Calculated properties

Q: What does PET-OMat-S (machine-learned potential) give for trigonal TiMoN$_2$ in #156?
A: The elastic constant C44 is 2.29 GPa and the Poisson's ratio (Hill average) is 0.460.